With DFT-LDA, we obtain for the point defect As_{S} in Zn3SSe2 (Cc) (1 in 6) (remark: doubtful: it includes the strain energy of another functional's geometry) a substitution energy of 2.6 eV.
With r2SCAN meta-GGA, we obtain for the point defect Co_{Fe} in MnFe3Si4 (R3) (1 in 12) (remark: doubtful) a substitution energy of -0.4 eV.
Calculations on the point defect Si_{Ga} in Sc4Pt3Ga (R-3m) (1 in 4) with BEEF-vdW (remark: doubtful: it includes the strain energy of another functional's geometry) yield a substitution energy of 0.1 eV.
Calculations on the point defect Sb_{As} in Ta4AuC2As (P-6m2) (1 in 4) with MS0 (remark: doubtful: it includes the strain energy of another functional's geometry) yield a substitution energy of 1.5 eV.
Calculations on Ag substituting for Ni in Ni2AuSn4 (R-3m) (1 in 8) with r2SCAN+rVV10 yield a substitution energy of 1.2 eV.
Calculations on Cu substituting for Ag (site 2 of 3) in Ni2AgIn (P-6m2) (1 in 9) with DFT-LDA (remark: doubtful: it includes the strain energy of another functional's geometry) yield a substitution energy of 0.2 eV.
Calculations on the point defect I_{Te} (site 2 of 2) in Sc4GeTe3 (Cmmm) (1 in 12) with DFT-LDA (remark: doubtful: it includes the strain energy of another functional's geometry) yield a substitution energy of 0.7 eV.
Calculations on the point defect Sb_{Sn} (site 2 of 3) in SnGe (P-1) (1 in 12) with r2SCAN+SOC (remark: doubtful: it includes the strain energy of another functional's geometry) yield a substitution energy of 0.5 eV.
With DFT-LDA, we obtain for Sb substituting for Te (site 2 of 3) in SnSiTe3 (P-1) (1 in 18) (remark: doubtful: it includes the strain energy of another functional's geometry) a substitution energy of 0.8 eV.
Calculations on the point defect Cu_{Fe} in Hf2Fe2Zn (P4/mbm) (1 in 12) with HSE06 hybrid DFT (remark: doubtful: it includes the strain energy of another functional's geometry) yield a substitution energy of -0.5 eV.
With r2SCAN+rVV10, we obtain for the point defect Fe_{Cu} in LaScCu4 (Cmmm) (1 in 16) (remark: doubtful: it includes the strain energy of another functional's geometry) a substitution energy of 1.1 eV.
Calculations on the point defect Ni_{Hg} in zinc-blende mercury(II) telluride (1 in 16) with DFT-LDA (remark: doubtful: it includes the strain energy of another functional's geometry) yield a substitution energy of 1.0 eV.